First-principles data

Within r2SCAN meta-GGA, Ni2Te3 (space group R-3c, no. 167) is found to have a nearest-neighbour Ni–Te distance of 2.58 Å.

Ba5Sn2 (space group Ibam, no. 72) was studied in r2SCAN meta-GGA, where its nearest-neighbour Ba–Sn distance equals 3.58 Å and its shortest Ba–Ba distance equals 3.86 Å.

Zr6PdZn (space group Pm-3, no. 200) was studied in r2SCAN meta-GGA, where its shortest Zr–Zr distance equals 2.73 Å, its nearest-neighbour Zr–Pd distance equals 3.06 Å and its nearest-neighbour Zr–Zn distance equals 3.07 Å.

Within r2SCAN meta-GGA, ZrNbB4 (space group P6/mmm) is found to have a shortest B–B distance of 1.81 Å, a nearest-neighbour Nb–B distance of 2.45 Å and a nearest-neighbour Zr–B distance of 2.53 Å.